Calculated properties

formula & system & theory & remark & result \\
\hline
Si(111) with all top-layer Si atoms singly H-terminated & reaction Si-H* + MgCp2 → Si-Mg(C5H5)* + CpH (ligand exchange on a hydrogen-ended surface), 1.15 nm² surface cell & HSE06-D3(BJ)//r2SCAN+rVV10 with a ωB97M-V cluster correction & not checked against measurements & reaction barrier with respect to the adsorbed initial state 1.85 eV; relative energy of the TS (separated reactants = 0) 1.40 eV; reverse barrier height measured from the adsorbed product state 1.28 eV; overall barrier height including desorption, max(E$_j$ − E$_i$) over all states i and later states j 1.85 eV \\
Cu (111), bare & tetrakis(tert-butoxo)hafnium adsorbed on a full inhibitor layer of pyridine (bound by pyridine → C5H4N* + ½ H2; 4.7 per nm²), less one molecule per cell,, 1.48 nm² surface unit cell & r2SCAN+rVV10 & not checked against measurements & molecular E$_{ads}$, negative for exothermic adsorption -0.97 eV \\